Simulation summary

crystal	space group	case	theory	remark	result	measured
orthorhombic PtTe<sub>8</sub>	Fmmm, no. 69	-	r2SCAN, for the best-conducting or the mean polarisation	above a zero of ε1 at 0.26 eV that is too damped to count	lowest plasmon energy ħω_p (highest-conductivity or averaged polarization) 17.67 eV	-
orthorhombic LiCu<sub>3</sub>H<sub>4</sub>	Pnma, no. 62	-	HSE06	-	formation energy -0.08 eV atom⁻¹	-
triclinic Bi<sub>5</sub>V<sub>3</sub>O<sub>15</sub>	P1, no. 1	temperature: 300	Boltzmann equation in the hybrid HSE06	-	average κ<sub>L</sub> at 300 K (HSE06, BTE) 1.11 W/(m·K); lattice thermal conductivity along the least conductive direction at 300 K (BTE, HSE06) 0.74 W/(m·K); highest-to-lowest directional ratio of lattice thermal conductivity κ<sub>l</sub> at 300 K obtained by solving the BTE with HSE06 2.14; HSE06 average phonon linewidth-to-frequency ratio at 300 K 3.9 %; relative coherence contribution to the lattice thermal conductivity at 300 K (HSE06) 33 %	-
Mg2SnS4	P2/m	-	r2SCAN+rVV10	-	calculated density 3.50 g/cm³; signed distance to the hull of all other phases (positive above) 55 meV per atom; atomization energy per atom 3.90 eV atom⁻¹	Mg2SnS4 (orthorhombic, Pnma): density = 3.237 g/cm³ (single crystal, calculated from X-ray cell)